Calculated properties

HfAgGe [P$\bar{6}$m2] / mBEEF (remark: doubtful) / average electron speed at the Fermi level: 3.270 10⁵ m/s